Within PBEsol, In2Sc3N5 (R-3m, #166) (+1% uniaxial strain along [0001]) is found to have an electron band mass of 0.36 mₑ. Within MACE-MPA-0 (machine-learned potential), ScTaO4 (Pnc2) is found to have a frequency of the lowest Γ-point optical mode (negative values denote imaginary frequencies) of 123.5 1/cm.